First-principles data

| compound | symmetry | method | result |
|---|---|---|---|
| ZnHfO3 | R-3c | HSE06, on the structure from r²SCAN, of the electrons alone, at long wavelengths | birefringence in HSE06 0.042; refractive index in HSE06 2.022 |
| RbScF4 | #63 | derived from HSE06, and from the Bethe-Salpeter equation (on r²SCAN's bands, from G0W0's gap), with any spin-orbit correction | photon energy of the first bright exciton, with its try's spin-orbit shift 8.60 eV |